GGA-PBEsol run on Pb2PdO3 [Immm, No. 71] finished: lowest zone-center optical phonon frequency (negative if imaginary) = -173.8 cm-1
TASK run on indium phosphide, shear strain of +6.75% between the [001] and [110] directions finished: CBM effective mass = 0.11 m_0; vs experiment: unstrained InP (F-43m): electron mass = 0.077 m_e (conductivity)
HSE run on ZnLuAlSe4 [I-4], at 2 GPa finished: computed electronic band gap = 2.75 eV
GGA-PBEsol run on Sc2VAsO8 [I-4, No. 82], +2% [001] uniaxial strain (remark: doubtful) finished: directional harmonic mean hole mass ⟨1/mh*⟩⁻¹ = 2.408 m_0
GGA-PBEsol run on KSrP [P4/nmm, No. 129] finished: atomic volume = 34.9 Å^3/atom
LDA run on Sn3Si3C4Ge2 [Pmm2] finished: density of electronic states g(E) within roughly 0.4 eV on either side of the Fermi level = 0.142 states/eV per atom
TASK run on GaAl3P3As [R3m, No. 160], fixed GaAl3P3Sb cell finished: computed minimum direct band gap = 2.267 eV
HISS run on Sr2Cu2GaGe3 [Amm2, No. 38] finished: computed electronic band gap = 0.00 eV
r²SCAN run on SrMgAg4Sn2 [R-3m] finished: formation enthalpy = -0.21 eV per atom
LDA run on Fe3PtPdNi7 [Pmmm], +5.4% shear strain between [010] and [001] finished: computed electronic band gap = 0.00 eV
HISS run on VMo2Se2Te4 [P3m1, No. 156], fixed HfMo2Se2Te4 cell finished: magnetic moment = 0.12 μ_B/atom
GGA-PBEsol run on In4CdS3 [P2/c] finished: atomic volume = 22.9 Å^3/atom
PET-OMat-S (machine-learned potential) run on Ca2TaPt4Si3 [P-4m2, No. 115] finished: C44 = 51.92 GPa, Poisson's ratio νH in the Hill approximation = 0.389, polycrystalline longitudinal elastic wave velocity vl = 4.118 km/s, transverse elastic wave velocity in the polycrystal = 1.754 km/s, Debye characteristic temperature from elastic data = 224.0 K
rSCAN run on Ca2AgCuS2F2 [P-4m2, No. 115] finished: CBM effective mass = 0.37 m_0
HSE06+D3(BJ) run on C12H10Cl2ZnN2O4 [P-1], on the lattice of C12H10Cl2HgN2O4 finished: computed minimum direct band gap = 4.077 eV, directional harmonic mean hole mass ⟨1/mh*⟩⁻¹ = 3.480 m_0
GGA-PBEsol run on Mn4Ru8SbAs3 [Pm-3m, No. 221], -2.25% [001] uniaxial strain, lateral dimensions fixed finished: density of electronic states g(E) within roughly 0.4 eV on either side of the Fermi level = 0.608 states/eV per atom, near-EF spin polarization = 72.01 %, maximum site-projected spin moment = 3.376 μ_B, strain-induced change in total energy = 8.106 meV/atom, uniaxial stress σ (positive in tension) = -8.556 GPa
GGA-PBEsol run on HfSi3C4 [Amm2, No. 38], Imm2 atomic arrangement with 42% mixed pairs finished: strong optical absorption onset E_onset at 10 μm⁻¹ = 2.550 eV, R at 589 nm = 32.92 %, real part of the complex refractive index at 589 nm = 3.681, extinction coefficient k at 589 nm = 0.198, real part of the complex refractive index at 193 nm = 2.440, extinction coefficient k at 193 nm = 2.318
r2SCAN+D3(BJ) run on PtTiNb2S8 [P3m1, No. 156] finished: atomic volume = 19.2 Å^3/atom
GGA-PBEsol run on Ti5Nb [Amm2, No. 38], -2% [001] uniaxial strain finished: density of electronic states g(E) within roughly 0.2 eV on either side of the Fermi level = 1.425 states/eV per atom, strain-induced change in total energy = 2.498 meV/atom, uniaxial stress σ (positive in tension) = -1.910 GPa
optPBE-vdW run on Au7AgCuSn3 [Imm2, No. 44] finished: density of electronic states g(E) within roughly 0.4 eV on either side of the Fermi level = 0.311 states/eV per atom
HISS run on Au2BiSe [R-3m, No. 166] finished: atomic volume = 22.7 Å^3/atom
r²SCAN run on Si5GeC4 [Imm2, No. 44], +2% [100] uniaxial strain finished: longest C–X distance (X = first-shell neighbor) = 1.952 Å, average lateral strain = -0.315 %
HSE run on HfZn3Ga3 [R-3m, No. 166], -1.5% biaxial strain parallel to (0001) finished: density of electronic states g(E) within roughly 0.2 eV on either side of the Fermi level = 0.212 states/eV per atom, strain-induced change in total energy = 5.815 meV/atom, average in-plane normal stress (+ tensile, − compressive) = -3.590 GPa
HSE run on MgHg6Te7 [R3m, No. 160] finished: computed electronic band gap = 0.17 eV
TASK run on Ba2HfNbO6 [Fm-3m], +3% biaxial strain in the (111) plane, other dimensions held finished: density of electronic states g(E) within roughly 0.2 eV on either side of the Fermi level = 0.285 states/eV per atom
GGA-PBEsol run on CsLiHgF6 [P-31m, No. 162] finished: atomic volume = 18.6 Å^3/atom
r²SCAN run on MnRh2Al4 [P4/mmm, No. 123] finished: crystallographic density Dx = 5.928 g/cm3, mean nearest-neighbour (NN) spacing = 2.539 Å, unit-cell edge length a = 4.171 Å, unit-cell edge length c = 5.936 Å, average nearest-neighbor distance at the 12-coordinate Al site = 2.767 Å
GGA-PBEsol run on Sc5IrGa2 [I4/mmm, No. 139] finished: atomic volume = 18.5 Å^3/atom
GGA-PBEsol run on YLa3O6 [R-3] finished: CBM effective mass = 0.58 m_0
SevenNet-0 (machine-learned potential) run on Pb2MgZnS4 [Pmm2, No. 25] (remark: without LO-TO splitting) finished: highest-frequency Γ mode without LO–TO splitting = 269 cm-1
GGA-PBEsol run on Sc3CoIn [P6_3/mmc, No. 194], -0.8% [1-100] uniaxial strain finished: density of electronic states g(E) within roughly 0.2 eV on either side of the Fermi level = 0.946 states/eV per atom, strain-induced change in total energy = 0.391 meV/atom, uniaxial stress σ (positive in tension) = -0.684 GPa
GGA-PBEsol run on La3Au2 [R-3c, No. 167] finished: atomic volume = 28.6 Å^3/atom